{"formula": "gas-phase dissociative ionization e⁻ + Si(NH2)(NMe2) → Si(NH2) + NMe2⁺ (rearranged) + 2 e⁻", "xc": "B2GP-PLYP-D3(BJ)//ωB97X-D3(BJ)", "remark": "not checked against measurements", "thermochemical threshold at 0 K [eV]": 9.47}
{"formula": "Cr interstitial in a-InGaZnO₄", "case": "total cell charge +3, mean over cells of the lowest-energy site", "xc": "r2SCAN", "remark": "a learned potential made the glass", "Bader partial charge of chromium [e]": 1.85, "total spin magnetic moment [Bohr magnetons]": 3}
{"formula": "amorphous InGaZnO4 (cooled at 270 K/ps)", "case": "O atom (neighbours Zn at 1.96 Å (which has 4 O), Zn at 2.02 Å (4 O), Zn at 2.06 Å (4 O), In at 2.22 Å (5 O)), defect-free, quenched sample 6, 1 eV broadening, energy scale calibrated to ZnO's measured peak", "xc": "LAK with a full core hole on r2SCAN geometries", "remark": "not checked against measurements; a learned potential made the glass", "X-ray absorption cross-section σ at O K-edge peak 1 of 3 [Mb]": 1.21, "oxygen K-edge photoabsorption cross section at peak 2 of 3 [Mb]": 0.63, "oxygen K-edge X-ray absorption cross section at peak 3 of 3 [Mb]": 0.43}
{"formula": "B3 aluminum antimonide", "case": "vanadium at the Al position", "xc": "DD-RSH-CAM", "remark": "this method missed its lab check", "maximum stable charge state, q_max [e]": 0.00, "q_min (lowest stable charge state) [e]": -1}
{"formula": "sapphire (alumina)", "case": "Ta at the Al position (Ta_Al), charge 0, spin 1, about C3 symmetry, nucleus: Ta with 6 O at 2.04 to 2.12 Å, part of the defect and with the most spin", "xc": "r2SCAN on HSE06 geometries", "remark": "transition-metal guests' couplings missed their lab check; the orbital term is left out, and may be large; the isotropic part lacks core polarization; in a test radical the isotropic part was over 25% off the all-electron value", "tantalum-181 axial hyperfine constant (A∥ − a)/2 [MHz]": -26.9}
{"formula": "WN", "sg": "Pm-3m", "case": "interstitial Ar, most stable site, Ar takes a site of N and pushes that atom out, Ar next to 4 W and 9 N, host N displaced off the lattice sites, Ar taken from Ar gas", "xc": "r2SCAN", "remark": "not checked against measurements; the lowest interstitial has a host atom off its site, which may take a high barrier to reach; in the undisturbed crystal it would dissolve less, bind to vacancies much more strongly and perhaps move faster; the small cell strains the interstitial, raising its energy", "solution energy E_sol excluding zero-point energy [eV]": 9.16, "zero-point-corrected energy of solution ΔE_sol [eV]": 9.21}
{"formula": "the reactant complex of the gas-phase ligand exchange Ni(CH2CHCH2)Cp + Al(C2H5)3 → Ni(C2H5)Cp + Al(CH2CHCH2)(C2H5)2", "case": "singlet", "xc": "ωB97X-D3(BJ)", "interatomic distance R(Ni-C) for the bond cleaved during the reaction [Å]": 1.96, "Mayer bond order of the Ni–C bond broken in the reaction": 2.04, "interatomic distance R(Al-C) for the bond cleaved during the reaction [Å]": 1.98, "Mayer bond order of the Al–C bond broken in the reaction": 1.03, "d(Ni–C) for the bond formed by the reaction [Å]": 3.64, "MBO of the Ni–C bond that forms in the reaction": 0.00}
{"formula": "InSb (F-43m) at a substitutional Ca doping level of 4.5×10²⁰ cm⁻³ (In-site dopant fraction x = 3.12%)", "case": "periodically repeated neutral impurity, at the pure host's r2SCAN+rVV10 lattice constants, SOC not included", "xc": "LAK on r2SCAN geometries", "remark": "the same calculation in HSE06 missed its lab check", "doping-induced increase in optical bandgap [eV]": 0.444, "optical effective mass of holes m*_opt [m_0]": 0.436, "unscreened plasma energy ħω_p [eV]": 1.19}
{"formula": "α-cristobalite SiO₂(101) slab bearing 4.9 NH₂ per square nanometer of surface", "case": "band of the Si-N stretch of NH2 bonded to Si (one mode per cell) at the reacting site after the step N-H* + Hf(NEtMe)4 → N-Hf(NEtMe)3* + HNEtMe, simulation cell of 1.6 nm²", "xc": "r2SCAN+rVV10", "remark": "one of several forms of this termination; the product may have lower forms", "mean bond length ⟨r⟩ of the stretching bonds [Å]": 1.684, "Cartesian harmonic force constant k coupling the two atoms along their bond [eV/Å²]": 25.1, "relative weight of the specified vibration in the band [%]": 75}
{"formula": "amorphous HfO₂ with 6.7 OH/nm²", "case": "band of the Hf-O stretch of OH bonded to Hf (mixed with the bend of OH bonded to Hf; 2 modes per cell) at the reacting site before the step O-H* + HfCl4 → O-HfCl3* + HCl, simulation cell of 1.2 nm²", "xc": "PBEsol", "remark": "such values missed their lab check in r2SCAN+rVV10; one small patch, and a learned potential made the glass", "intensity-weighted average harmonic wavenumber [1/cm]": 554}
{"formula": "aqueous-phase Si–N bond scission by HF + H₃O⁺ in the SiCN model cluster SiF₃-N(CH₃)₂", "case": "microsolvated by 3 additional H2O, c(preassociated etchant) = 1 mol/L, associative path", "xc": "ωB97M-V/C-PCM//B3LYP-D4", "remark": "this method missed its lab check; ωB97M-V's Si-N barriers are far below those from measured etch rates", "Gibbs free energy barrier at 25 °C (largest rise from the reactants or any preceding minimum) [kJ mol⁻¹]": 77.0, "per-bond log10 TST rate (rate in s⁻¹) for 1 M preassociated etchant at T = 25 °C": -0.7}
{"formula": "amorphous phase of In-Ga-Zn-O with 1:4:1 cation stoichiometry", "case": "O atom (bonded to 1 In and 2 Ga; 3.05 Å from the defect) at an O vacancy (charge +2; the missing O was bonded to 1 In, 1 Ga and 1 Zn; nearest metals Zn at 2.2 Å, In at 2.4 Å, Ga at 2.7 Å, Ga at 3.2 Å and Ga at 3.8 Å)", "xc": "r2SCAN", "remark": "not checked against measurements; a learned potential made the glass; without the cell's charged background, about 0.2 eV higher per unit of positive charge; with the core hole its sign may differ", "initial-state contribution to the O 1s binding energy shift from the average over O atoms in the defect-free film [eV]": 0.16, "initial-state O 1s core-level shift (CLS) from the same atom's binding energy in the pristine structure [eV]": 0.32}
{"formula": "Nb4N3", "sg": "I4/mmm", "case": "In on N's site, the lowest of the inequivalent sites", "xc": "optB86b-vdW on r2SCAN geometries", "remark": "not checked against measurements", "dissolution energy of In with bulk In and N₂ as reference states [eV]": 9.95}
{"formula": "the reaction CH3CH(CH3)OH* → CH3CH(CH2)OH* + H* on Ru(0001) precovered with 1.3 PhEt per nm²", "case": "1.59 nm² cell, PhEt: ethylbenzene", "xc": "RPBE//rev-vdW-DF2", "remark": "the reactant is unbound in this method, so this means little", "ETS − EIS, with the adsorbed reactant as initial state [eV]": 0.96}
{"formula": "boundary diffusion of interstitial F along the [001]-axis Σ5 (310) symmetric tilt grain boundary in CsCl-type NiAl", "xc": "RPBE", "remark": "not checked against measurements", "defect segregation energy, E_seg, from the NiAl bulk to the boundary (negative for attraction) [eV]": -2.04}
{"formula": "a-Al₂O₃/β-Ga₂O₃(-201)", "case": "O atom (bonded to 1 H at 0.97 Å and 3 Ga at 1.92 to 2.21 Å; bonded to the added H; 5.8 Å into the β-Ga2O3 from the interface) at an O vacancy with added 2 H (charge +2; 2.4 Å into the β-Ga2O3 from the interface) in a stack", "xc": "r2SCAN ΔSCF on HSE06 geometries", "remark": "atoms' shifts narrowly missed their lab check; one small model of the interface; the glass has partly ordered", "O 1s core-level shift (CLS) referenced to the same atom in the defect-free cell [eV]": 2.82}